First-principles data

clean (0001) surface of cobalt, surface Co atom (bonded to 9 Co, and to Cl and Mo of the adsorbate; level with the adsorbate-free surface's top heavy atom; one of 4 alike) beside reacted MoCl5 (split into Cl4Mo (on Co) and Cl (on Co)), at a coverage of 1.19/nm² | r2SCAN ΔSCF on r2SCAN+rVV10 geometries (remark: its lab check passed, but had no case like this; its calibration, in a metal, may not carry over; other products may be lower; about the mean of a spin-split line) | core-level Co 2p3/2 binding energy (from the Fermi level, calibrated to one measured line) 778.15 eV
bare CoSi2(111), ending in a Si-Co-Si trilayer, surface Co atom (bonded to 7 Si, and to S of the adsorbate; 0.7 Å below the adsorbate-free surface's top heavy atom) beside reacted SOCl2 (split into OS (on Co and Si) and 2 × Cl (on Co and Si)), coverage 0.91 per nm² | PBEsol ΔSCF on r2SCAN+rVV10 geometries (remark: its lab check passed, but had no case like this; its calibration, in a metal, may not carry over; other products may be lower) | core-level Co 2p3/2 binding energy (from the Fermi level, calibrated to one measured line) 778.60 eV
am-Al2O3 with a surface F concentration of 7.2 at./nm², Co atom (bonded to 7 C) of intact adsorbed CoCp(CO)2, at a coverage of 0.90/nm² | HSE06 ΔSCF on r2SCAN+rVV10 geometries (remark: its lab check passed, but had no case like this; one small patch, and a learned potential made the glass; the surface is metastable, as it has a lower form; its calibration, in a metal, may not carry over; a bond of the surface opens; less sure for a transition metal in a compound) | core-level Co 2p3/2 binding energy (from the vacuum level of the adsorbate-free surface, calibrated to one measured line) 787.31 eV